DFT results

PBEsol run on Mg3ZnSe4 (space group P-43m) finished: mean electron effective mass = 0.16 m_e
r2SCAN+rVV10 run on monoclinic Si3Ge3N8 (space group Cc, No. 9), shear strain of +3.6% between the [001] and [010] directions finished: mean electron effective mass = 0.38 m_e
LDA run on trigonal Sc2Ge2Te5 (space group P-3m1, No. 164), +1% biaxial (11-20) strain at constant perpendicular cell length (remark: doubtful) finished: mean electron effective mass = 0.45 m_e
PW91 run on orthorhombic Ge2SSe (space group Pmn21, No. 31) finished: mean electron effective mass = 0.28 m_e
PBEsol run on orthorhombic Ga4Al2P5As (space group Pmm2, No. 25), -1.5% strain applied along the [010] axis finished: mean electron effective mass = 0.37 m_e
mBJ run on rhombohedral magnesium indium aluminum oxide (MgInAlO4) (space group R3m, No. 160) finished: mean electron effective mass = 0.42 m_e
vdW-DF2 run on rhombohedral Cd2SSe (space group R3m, No. 160), shear strain of +3.6% between the [11-20] and [0001] directions (remark: doubtful: the gap is so narrow that the bands may be inverted) finished: mean electron effective mass = 0.04 m_e
PBE run on rhombohedral CaB2SnO6 (space group R-3, No. 148), under 8 GPa finished: mean electron effective mass = 0.73 m_e
mBJ run on orthorhombic barium strontium titanium oxide (Ba2SrTi3O9) (space group Amm2, No. 38), ε_biax = -1.5% in the (001) plane finished: mean electron effective mass = 0.84 m_e
PBE+U run on monoclinic H4MnO2BrCl (space group Cm, No. 8) finished: mean electron effective mass = 0.39 m_e
LAK run on monoclinic GeCO4 (space group Cc, No. 9) finished: mean electron effective mass = 0.58 m_e
mBJ run on HfSnO4 (space group P2/c), -3.6% biaxial strain in the (010) plane finished: mean electron effective mass = 0.60 m_e